First-principles data

formula & case & functional & remark & result \\
\hline
H-covered 4H-SiC(000-1) & reaction SiH4(g) + H* → SiH3* + H2(g) (exchange with a surface group; the molecule's Si atom gives one of its own H atoms to the leaving group, and takes the surface's) at a surface C atom, 0.98 nm² cell & RPBE//r2SCAN+rVV10 & not checked against measurements; a higher saddle may lie on the way; an unconfirmed saddle & barrier height ΔE‡ referenced to the adsorbed reactant state 3.01 eV; relative energy of the TS (separated reactants = 0) 3.09 eV; back-reaction barrier from the surface-bound products 2.80 eV; overall kinetic barrier (largest E$_{later}$ − E$_{earlier}$ over all pairs of states, counting desorption) 3.09 eV \\
NH$_{2}$/H-terminated GaN(10-10), with one NH$_{2}$ per surface Ga and one H per surface N & reaction N-H* + GaMe3 → N-GaMe2* + CH4 (first ligand exchange), 0.99 nm² surface cell & RPBE//r2SCAN+rVV10 & r2SCAN+rVV10 missed its lab check on barriers; a higher saddle may lie on the way & forward reaction barrier from the adsorbed state 1.34 eV; saddle-point energy relative to the separated reactants 1.49 eV; reverse barrier height with respect to the products in their adsorbed state 1.92 eV; overall kinetic barrier for reaction and desorption (largest cumulative climb between any state and a later one) 1.49 eV \\
H-covered Ge(001)-2×1 & reaction SiH2(g) + H* → SiH3* (insertion in a surface bond) at a surface Ge atom, 2.56 nm² cell & r2SCAN+rVV10 & not checked against measurements; no saddle was found & forward barrier from the beginning of the reaction path 0.00 eV \\
bare Ta(110) & reaction BuSH → SH* + C4H9* (BuSH = butanethiol), 1.23 nm² cell & r2SCAN+rVV10 & this method missed its lab check on barriers; a lower path may exist & transition-state energy relative to the adsorbed state 0.45 eV; E$_{TS}$ − E(separated reactants) -1.63 eV \\
α-cristobalite SiO$_{2}$(101) with a surface fluorine density of 4.9 nm⁻² & etch step (*O)3SiF + HF(g) → (*O)2SiF2 + *OH (HF breaking the Si-O back bond), 1.63 nm² surface cell & rev-vdW-DF2//r2SCAN+rVV10 & r2SCAN+rVV10 missed its lab check on barriers & ΔE‡ relative to the adsorbed reactants 1.09 eV; relative TS energy (separated reactants = 0) 0.90 eV; reverse activation energy 0.70 eV; E$_{a}$,overall (largest value of later-state energy minus earlier-state energy) 1.09 eV \\
Rh(111) (clean surface) & reaction aniline → C6H6N* + H* (by C-H scission), 0.99 nm² supercell & optB88-vdW//r2SCAN+rVV10 & r2SCAN+rVV10 missed its lab check on barriers; its electronic state is in doubt; r2SCAN+rVV10's magnetism here may be an artefact & transition-state energy relative to the adsorbed state 1.29 eV; E$_{TS}$ − E(separated reactants) -1.33 eV \\
amorphous Al2O3 with 7.2 OH per nm² & reaction O-H* + Ru(C6H6)(chd) → O-Ru(chd)(C6H6·H)* (Ru(C6H6)(chd) = (benzene)(1,3-cyclohexadiene)ruthenium), 1.11 nm² cell & ωB97M-V//r2SCAN+rVV10 & r2SCAN+rVV10 missed its lab check on barriers; a lower path may exist; includes a surface proton's move; one patch of a glass that a learned potential made; the slab has a lower form & transition-state energy relative to the adsorbed state 2.45 eV \\
H/Si$_{0.5}$Ge$_{0.5}$(100)-(2×1) at a coverage of one H on each dimer atom & etch step (*Ge)2(*SiH)GeH + NF2(g) → (*Ge)2(*SiH)Ge• + NHF2(g) (NF2• taking H), 1.22 nm² surface cell & HSE06-D3(BJ)//r2SCAN+rVV10 with a CCSD(T) cluster correction & this method missed its lab check on barriers; one random arrangement of the alloy; semilocal DFT tends to lower or remove radicals' barriers & ΔE‡ relative to the adsorbed reactants 0.56 eV; relative TS energy (separated reactants = 0) 0.45 eV; energy barrier for the back reaction from the adsorbed product complex 0.81 eV; overall barrier height (greatest energy of any state above any preceding one, desorption steps included) 0.56 eV \\
Si(100)-(2×1) with two H per dimer, one on each dimer atom & reaction Si-H* + RuCpEt(CO)2 → Si-RuEt(CO)2* + CpH (RuCpEt(CO)2 = dicarbonyl(cyclopentadienyl)(ethyl)ruthenium), 1.18 nm² supercell & r2SCAN+rVV10 & this method missed its lab check on barriers & transition-state energy relative to the adsorbed state 1.85 eV; E$_{TS}$ − E(separated reactants) 1.33 eV \\
clean (110) InP & reaction AsH2C(CH3)3(g) → AsHC(CH3)3* + H* (dissociative adsorption; AsHC(CH3)3 goes to the In atom and H to the P atom) at two bonded surface atoms (bare In and bare P), 1.47 nm² supercell & r2SCAN+rVV10 & this method missed its lab check on barriers & barrier height ΔE‡ referenced to the adsorbed reactant state 1.09 eV; relative energy of the TS (separated reactants = 0) 0.08 eV; reverse activation energy 1.22 eV \\
Ru(0001) (clean surface) & reaction SiMe2(tBu)(NMe2) → SiMe2(tBu)* + NMe2* (SiMe2(tBu)(NMe2) = (tert-butyl)(dimethylamino)dimethylsilane), 1.01 nm² supercell & r2SCAN+rVV10 & this method missed its lab check on barriers; a lower path may exist; crowded by its periodic images & transition-state energy relative to the adsorbed state 1.24 eV; E$_{TS}$ − E(separated reactants) -0.12 eV \\
hydroxylated m-HfO$_{2}$(-111) (2.3 terminal OH nm⁻², 2.3 bridging OH nm⁻²) & reaction O-H* + Hf(OtBu)4 → O-Hf(OtBu)3* + tBuOH (first ligand exchange), 1.31 nm² surface cell & r2SCAN+rVV10 & this method missed its lab check on barriers; a higher saddle may lie on the way; crowded by its periodic images & forward reaction barrier from the adsorbed state 1.17 eV; saddle-point energy relative to the separated reactants -2.28 eV; reverse barrier height with respect to the products in their adsorbed state 0.40 eV \\
bare C54 TiSi$_{2}$(001) surface & reaction Mo(cht)(CO)3 → C10H7MoO3* + H* (by C-H scission; Mo(cht)(CO)3 = tricarbonyl(cycloheptatriene)molybdenum), 1.57 nm² supercell & optB88-vdW//r2SCAN+rVV10 & r2SCAN+rVV10 missed its lab check on barriers; a lower path may exist; a lower, reacted state exists; includes a rearrangement of the surface; other bonds change too; the adsorbed molecule has a nearly broken bond; the slab has a lower form & transition-state energy relative to the adsorbed state 1.27 eV \\
bare TiN(100) & reaction [C5H4N]* + Ru(EtCp)(dmpd) → dmpd* + [C5H4N]Ru(EtCp)* (Ru(EtCp)(dmpd) = (2,4-dimethylpentadienyl)(ethylcyclopentadienyl)ruthenium) at a full inhibitor layer of pyridine (bound by pyridine → C5H4N* + ½ H2; 4.5 per nm²), less one molecule per cell,, 1.78 nm² cell & optB88-vdW//r2SCAN+rVV10 & not checked against measurements; a structure isn't fully relaxed; from a constrained structure, not a true saddle; its electronic state is in doubt & transition-state energy relative to the adsorbed state 6.78 eV \\
amorphous Si3N4 with 4.3 NH2 and 4.3 NH per nm² & reaction N-H* + SiMe2Cl2 → N-SiMe2Cl* + HCl (SiMe2Cl2 = dichlorodimethylsilane), 1.16 nm² cell & optB88-vdW//r2SCAN+rVV10 & r2SCAN+rVV10 missed its lab check on barriers; its edge-sharing tetrahedra may be unusually reactive; one patch of a glass that a learned potential made; the slab has a lower form & transition-state energy relative to the adsorbed state 0.58 eV; E$_{TS}$ − E(separated reactants) -0.10 eV \\
Mo(110) with a terrace I coverage of 3.6 nm⁻² & etch step *MoI + *I → MoI2(g) (the Mo is an adatom, and takes I from the terrace), 1.12 nm² surface cell & RPBE//r2SCAN+rVV10 & not checked against measurements; other bonds change too & activation barrier 0.26 eV; energy barrier of the back reaction from the adsorbed products 0.25 eV \\
amorphous Si$_{2}$N$_{2}$O surface terminated with 1.7 NH$_{2}$, 3.4 OH and 3.4 NH groups per nm² & reaction Ge2H6 → Ge2H5* + H* (with the H going to the surface's N or O, opening one of the surface's Si-N bonds), 1.18 nm² supercell & ωB97M-V//r2SCAN+rVV10 & r2SCAN+rVV10 missed its lab check on barriers; an unconfirmed saddle; its edge-sharing tetrahedra may be unusually reactive; one patch of a glass that a learned potential made; the saddle may be that of another motion; the slab has a lower form & transition-state energy relative to the adsorbed state 1.76 eV; E$_{TS}$ − E(separated reactants) 1.21 eV \\
clean 2×1 surface of pseudomorphic Si$_{0.75}$Ge$_{0.25}$(001) with the Si in-plane lattice parameter (in-plane strain −1.0%) & reaction SiH3CH3(g) → SiH2CH3* + H* (dissociative adsorption) at the two atoms of one dimer (bare Si and bare Si), 2.36 nm² surface cell & RPBE//r2SCAN+rVV10 & r2SCAN+rVV10 missed its lab check on barriers; one random arrangement of the alloy & forward reaction barrier from the adsorbed state 0.28 eV; saddle-point energy relative to the separated reactants 0.35 eV; reverse activation energy 1.92 eV; overall kinetic barrier (largest cumulative energy climb between any state and a later one) 0.35 eV \\
Pt(111) (clean surface) & reaction HfCl4 → HfCl3* + Cl*, 1.07 nm² supercell & r2SCAN+rVV10 & this method missed its lab check on barriers; its electronic state is in doubt & transition-state energy relative to the adsorbed state 0.32 eV; E$_{TS}$ − E(separated reactants) -1.68 eV \\
W(110) (clean surface) & reaction HfCp(NMe2)3 → Hf(C5H5)(NMe2)2* + NMe2* (HfCp(NMe2)3 = (cyclopentadienyl)tris(dimethylamido)hafnium) at a full inhibitor layer of ethanol (bound by EtOH → C2H5O* + ½ H2; 6.7 per nm²), less one molecule per cell,, 1.48 nm² supercell & rev-vdW-DF2//r2SCAN+rVV10 & not checked against measurements; a higher saddle may lie on the way; an unconfirmed saddle; its electronic state is in doubt; the reference layer relaxed to a lower form & transition-state energy relative to the adsorbed state 3.56 eV \\
amorphous Ta$_{2}$O$_{5}$ surface bearing 4.7 OH groups per nm² & reaction O-H* + AlEt3 → O-AlEt2* + C2H6 (first ligand exchange), 1.27 nm² surface cell & HSE06-D3(BJ)//r2SCAN+rVV10 & r2SCAN+rVV10 missed its lab check on barriers; one patch of a glass that a learned potential made & forward reaction barrier from the adsorbed state 0.45 eV; saddle-point energy relative to the separated reactants -1.73 eV; reverse barrier height with respect to the products in their adsorbed state 1.06 eV \\
Cu(111) (clean surface) & reaction [C2H2O2]H* + RuO4 → [C2H2O2]ORuO2(OH)* at a full inhibitor layer of acetic acid (bound by AcOH → C2H3O2* + ½ H2; 6.7 per nm²), 1.48 nm² supercell & rev-vdW-DF2//r2SCAN+rVV10 & not checked against measurements; from a constrained structure, not a true saddle; the adsorbed precursor is ionized, so this holds only at about one per cell & transition-state energy relative to the adsorbed state 0.37 eV \\
a-TiO$_{2}$ with an OH site density of 4.1 sites/nm² & reaction O-H* + SiMe2(NMe2)2 → O-SiMe2(NMe2)* + HNMe2 (SiMe2(NMe2)2 = bis(dimethylamino)dimethylsilane), 1.46 nm² supercell & optB88-vdW//r2SCAN+rVV10 & r2SCAN+rVV10 missed its lab check on barriers; one patch of a glass that a learned potential made; the saddle may be that of another motion & transition-state energy relative to the adsorbed state 0.30 eV; E$_{TS}$ − E(separated reactants) -1.11 eV \\
amorphous As2Se3 & reaction As-Se + H2O → As-OH + H-Se of one molecule with one As-Se bond, at one 2.52 Å bond picked for a low transition state, with the attacked As bonded to 3 Se, and the leaving Se to 2 As at an angle of 87° to the bond & rev-vdW-DF2 on r2SCAN+rVV10 geometries & barely checked against measurements; a learned potential made the glass; probably about 0.2 eV too low, to judge by coupled cluster on molecules & activation barrier ΔE‡ referenced to the molecule's most stable precursor state at the bond 0.71 eV \\